Q: What does GGA-PBEsol give for an ordered alloy formed by replacing 1 out of every 16 Mo atoms with Ru in molybdenum in Im-3m, cubic (charge-neutral Mo15Ru cell with Pm-3m symmetry)?
A: The lattice constant a_avg expressed for the parent unit cell is 3.123 Å.